Simulation summary

- Cs₂Mg(SCN)₄·2H₂O (C2/c, monoclinic): r²SCAN+rVV10 and r²SCAN vibrational frequency with the highest IR intensity 2125 1/cm, intensity of the strongest infrared line 2023 km/mol, IR intensity summed over all modes 10345 km/mol, highest LO frequency of the IR-active modes 3741 1/cm
- SrMnHfN3 (P21/m): r²SCAN+U and HSE06 vibrational frequency with the highest IR intensity 266 1/cm, intensity of the strongest infrared line 1541 km/mol, IR intensity summed over all modes 7875 km/mol, highest LO frequency of the IR-active modes 773 1/cm